Simulation summary

Compound, System, Functional, Remark, "Core-level C 1s binding energy (from the vacuum level of the adsorbate-free surface, calibrated to one measured line) [eV]"
bare Ge(100) slab with p(2×2) dimer buckling, "C atom (bonded to O and Co; one of 5 alike) of intact adsorbed dicobalt hexacarbonyl tert-butylacetylene, adsorbate coverage of 0.78 per nm²", r2SCAN ΔSCF on r2SCAN+rVV10 geometries, "its lab check passed, but had no case like this; partly dissociated, with a bond stretched by over 18%; less sure, as electrons probably drifted into a level that the hole pulls down", 291.98